Calculated properties

At the r²SCAN+U level, Cs2Co3F8 in C2/m shows a nearest-neighbour bond length d(Co–F) of 2.01 Å and a nearest-neighbour bond length d(Cs–F) of 2.82 Å.
At the r²SCAN+rVV10 level, monoclinic NaAg2ZnBr6 in C2/c shows a nearest-neighbour bond length d(Zn–Br) of 2.38 Å, a nearest-neighbour bond length d(Ag–Br) of 2.65 Å and a nearest-neighbour bond length d(Na–Br) of 2.77 Å.
At the r2SCAN level, Y3RhPt2GaSn2 in Amm2 shows a nearest-neighbour bond length d(Rh–Ga) of 2.65 Å, a nearest-neighbour bond length d(Rh–Sn) of 2.73 Å, a nearest-neighbour bond length d(Pt–Ga) of 2.82 Å and a nearest-neighbour bond length d(Y–Pt) of 2.92 Å.
According to r2SCAN, hexagonal Nb4AuC2Se in P-6m2 has a nearest-neighbour bond length d(Nb–C) of 2.18 Å, a nearest-neighbour bond length d(Nb–Se) of 2.70 Å and a nearest-neighbour bond length d(Nb–Au) of 2.90 Å.
According to r2SCAN, tetragonal Sr2NiGa7 in P-4m2 has a shortest Ga–Ga distance of 2.51 Å, a nearest-neighbour bond length d(Ni–Ga) of 2.51 Å and a nearest-neighbour bond length d(Sr–Ga) of 3.29 Å.
At the r2SCAN level, La4IrSn8 in Pmm2 shows a nearest-neighbour bond length d(Ir–Sn) of 2.59 Å, a shortest Sn–Sn distance of 2.91 Å and a nearest-neighbour bond length d(La–Sn) of 3.30 Å.
At the r2SCAN level, HfNbC2 in P4/mmm shows a nearest-neighbour bond length d(Hf–C) of 2.27 Å and a nearest-neighbour bond length d(Nb–C) of 2.27 Å.
According to r2SCAN, MgGa in Cmcm has a shortest Ga–Ga distance of 2.53 Å and a nearest-neighbour bond length d(Mg–Ga) of 2.73 Å.
At the r2SCAN level, CrCo5Ga4 in P4/mmm shows a nearest-neighbour bond length d(Co–Ga) of 2.46 Å and a nearest-neighbour bond length d(Cr–Co) of 2.46 Å.
At the r2SCAN level, monoclinic K2Cu2HfS4 in C2/m shows a nearest-neighbour bond length d(Cu–S) of 2.30 Å, a nearest-neighbour bond length d(Hf–S) of 2.58 Å and a nearest-neighbour bond length d(K–S) of 3.15 Å.
At the r2SCAN level, tetragonal Nb3Mn2Ru in P4/mmm shows a nearest-neighbour bond length d(Nb–Mn) of 2.63 Å and a nearest-neighbour bond length d(Nb–Ru) of 2.73 Å.
According to r2SCAN, PaCmO4 in R-3m has a nearest-neighbour bond length d(Pa–O) of 2.18 Å and a shortest Cm–O bond length of 2.43 Å.